Simulation summary

Compound & Space group & System & Method & Remark & Result \\
\hline
tetragonal Cu1 Mg2 Sc1 & No. 99 & neutral Cu on the Sc site, 32-atom supercell & DFT (r2SCAN) & - & N(E) within ~0.4 eV of E$_{F}$ 0.530 states/eV per atom \\
Zr3MoRu2Si3 & Cm & Ta substituting for Zr (site 1 of 2), 1 in 9 & hybrid DFT (HSE06) & - & N(E) within ~0.4 eV of E$_{F}$ 0.260 states/eV per atom \\
Pt3Si & C2/m & Pb substituting for Si, 1 in 8 & r2SCAN+rVV10 & - & N(E) within ~0.4 eV of E$_{F}$ 0.319 states/eV per atom \\
B2 FeSi & - & Ag atom occupying a Fe lattice site, 12.5% Ag doping & DFT (PBEsol) & doubtful & N(E) within ~0.4 eV of E$_{F}$ 0.670 states/eV per atom \\
tetragonal Bi2 Ca4 Sb1 & No. 122 & Cd atom occupying a Bi lattice site, 1/8 substitution & DFT (r2SCAN) & - & N(E) within ~0.4 eV of E$_{F}$ 0.393 states/eV per atom \\
tetragonal La2 Mg1 Rh4 Si3 & No. 115 & neutral Rh on the Si site (5-fold site), 30-atom supercell & DFT (PBEsol) & - & N(E) within ~0.4 eV of E$_{F}$ 0.553 states/eV per atom \\
Ni3AuInBi & P3m1 & Pb substituting for In, 1 in 6 & r2SCAN+rVV10 & - & N(E) within ~0.4 eV of E$_{F}$ 0.519 states/eV per atom \\
C15 TaCo$_{2}$ & - & Nb atom occupying a Co lattice site, 1/16 substitution & DFT (PBEsol) & - & N(E) within ~0.4 eV of E$_{F}$ 1.347 states/eV per atom; total magnetization of the cell 0.003 Bohr magnetons; largest local spin magnetic moment μ$_{spin}$ 0.000 Bohr magnetons; spin polarisation in the vicinity of the Fermi level -8.97 % \\
tetragonal Ba4 La1 Mg5 & No. 123 & neutral Ba vacancy (8-fold site), 40-atom supercell & r2SCAN+D4 & - & N(E) within ~0.4 eV of E$_{F}$ 0.995 states/eV per atom \\
Mg2La3Al7 & R-3m & Zn substituting for Al (7-fold site), 1 in 28 & DFT (LDA) & - & N(E) within ~0.4 eV of E$_{F}$ 0.392 states/eV per atom \\
RuWO5 & Pmma & neutral O vacancy (next to 2 Ru), 28-atom cell & revTPSS & - & N(E) within ~0.4 eV of E$_{F}$ 0.348 states/eV per atom \\
orthorhombic Mo6 Nb1 V1 & No. 38 & Hf atom occupying a Nb lattice site, 1/4 substitution & DFT (r2SCAN) & - & N(E) within ~0.4 eV of E$_{F}$ 0.516 states/eV per atom \\
tetragonal Si1 Zr2 & No. 140 & Sr atom occupying a Zr lattice site, 1/16 substitution & DFT (PBEsol) & - & N(E) within ~0.4 eV of E$_{F}$ 0.749 states/eV per atom \\
Z-phase NbCrN & - & - & HISS & - & N(E) within ~0.4 eV of E$_{F}$ 0.275 states/eV per atom \\
hexagonal Hf5 Si3 & No. 193 & Ga atom occupying a Si lattice site, 1/12 substitution & optB86b-vdW & - & N(E) within ~0.4 eV of E$_{F}$ 0.490 states/eV per atom \\
Ti2Ni2Cu2InAl & P-4m2 & - & SG4 & - & N(E) within ~0.4 eV of E$_{F}$ 0.524 states/eV per atom \\
ScCuIn & P31m & - & r2SCAN+SOC & - & N(E) within ~0.4 eV of E$_{F}$ 0.434 states/eV per atom \\
tetragonal Co2 Mn3 Ni4 Pt3 & No. 99 & - & DFT (r2SCAN) & - & N(E) within ~0.4 eV of E$_{F}$ 0.592 states/eV per atom; spin polarisation in the vicinity of the Fermi level -37.14 %; largest local spin magnetic moment μ$_{spin}$ 3.959 Bohr magnetons \\
B8 AlAs & - & Zn atom occupying an Al lattice site, 1/18 substitution & BEEF-vdW & - & N(E) within ~0.4 eV of E$_{F}$ 0.258 states/eV per atom \\
L12 TiPd$_{3}$ & - & Co atom occupying a Pd lattice site, 1/24 substitution & DFT (PBEsol) & doubtful & N(E) within ~0.4 eV of E$_{F}$ 0.333 states/eV per atom \\
rhombohedral As1 La1 Sb1 Y1 & No. 160 & neutral La on the Y site, 28-atom supercell & DFT (LDA) & - & N(E) within ~0.4 eV of E$_{F}$ 0.184 states/eV per atom \\
rhombohedral C5 Ta3 V2 & No. 166 & neutral Ta vacancy (site 1 of 2), 40-atom supercell & optB88-vdW & - & N(E) within ~0.4 eV of E$_{F}$ 0.365 states/eV per atom \\
6R-TaSe2 & R3m & Sn substituting for Se (site 4 of 4), 6.25% Sn & rVV10 & doubtful: the cells may differ in a second way, such as a distortion that only some of them made, so their differences needn't come from the stated change & N(E) within ~0.4 eV of E$_{F}$ 0.589 states/eV per atom \\
trigonal Mo1 Ru6 W1 & No. 164 & - & DFT (r2SCAN) & - & N(E) within ~0.4 eV of E$_{F}$ 0.976 states/eV per atom \\
hexagonal Mo3 S6 Se2 Ta1 & No. 187 & - & optB88-vdW & - & N(E) within ~0.4 eV of E$_{F}$ 0.204 states/eV per atom \\
Mo2 S6 Ta1 & - & neutral S vacancy (next to 2 Mo and 1 Ta) in a sheet, 27-atom supercell & DFT (PBEsol) & - & N(E) within ~0.4 eV of E$_{F}$ 0.340 states/eV per atom \\
tetragonal Ag1 Ti2 & No. 139 & As atom occupying a Ti lattice site, 1/18 substitution & r2SCAN+SOC & - & N(E) within ~0.4 eV of E$_{F}$ 0.784 states/eV per atom \\
monoclinic Ga2 Ir3 La3 & No. 11 & neutral Ir vacancy (8-fold site), 32-atom supercell & hybrid DFT (HSE06) & - & N(E) within ~0.4 eV of E$_{F}$ 0.516 states/eV per atom \\
tetragonal Pd9 Ti2 Y1 & No. 123 & Pt atom occupying a Pd lattice site (site 4 of 4), 1/18 substitution & hybrid DFT (HSE06) & - & N(E) within ~0.4 eV of E$_{F}$ 0.156 states/eV per atom \\
orthorhombic Sn2 Y1 & No. 70 & - & hybrid DFT (HSE06) & - & N(E) within ~0.4 eV of E$_{F}$ 0.406 states/eV per atom \\
NbTi3O8 & Cm & neutral O vacancy (site 6 of 8), 36-atom cell & r2SCAN+D3(BJ)-ATM & - & N(E) within ~0.4 eV of E$_{F}$ 0.458 states/eV per atom \\
monoclinic Ag2 Si4 Y3 & No. 12 & Al atom occupying a Si lattice site (next to 2 Ag and 1 Si), 1/12 substitution & optPBE-vdW & - & N(E) within ~0.4 eV of E$_{F}$ 0.421 states/eV per atom \\